{"formula": "reaction O2* → 2 O* on Ru(10-15) precovered with 0.6 cymene per nm²", "case": "1.69 nm² cell, cymene: p-cymene", "xc": "harmonic transition-state theory on optB88-vdW//rev-vdW-DF2", "remark": "the same calculation in rev-vdW-DF2 missed its lab check on clean surfaces' barriers; the search may have missed a lower arrangement of the layer", "log₁₀(k_−1/s⁻¹), reverse step, per site with θ = 1 for each reacting adsorbate, T = 300 °C": -17.9}
{"formula": "elementary step *H2O2 → *OOH + *H on Ir(111) in the presence of 1.9 adsorbed MeCp per nm²", "case": "cell cross-section 1.61 nm^2", "xc": "harmonic transition-state theory on RPBE//rev-vdW-DF2", "remark": "an adsorbed state may be short-lived", "log₁₀(k_−1/s⁻¹), reverse step, per site with θ = 1 for each reacting adsorbate, T = 300 °C": 8.5}
{"formula": "AlH(CH3)2_ad → AlH(CH3)_ad + CH3_ad on Ru-precovered RuAl(100) (Al-term., 22.3 Ru_ad/nm²)", "case": "cell cross-section 1.07 nm^2", "xc": "harmonic transition-state theory on RPBE//rev-vdW-DF2", "remark": "a bond is so stretched that an adsorbate may be little more than its pieces; the program warned about an electronic state; the surface itself rearranges; the layer rearranges into a lower form than its reference; the layer has a lower arrangement that the search missed; the layer is metastable; further bonds break past the saddle", "log₁₀(k_−1/s⁻¹), reverse step, per site with θ = 1 for each reacting adsorbate, T = 300 °C": 7.8}
{"formula": "the reaction SiH4* → SiH3* + H* on Rh(111) precovered with 11.9 F per nm²", "case": "1.01 nm² cell", "xc": "harmonic transition-state theory on rev-vdW-DF2", "remark": "this method missed its lab check on clean surfaces' barriers; an adsorbed state may be short-lived", "log₁₀(k_−1/s⁻¹), reverse step, per site with θ = 1 for each reacting adsorbate, T = 300 °C": 12.5}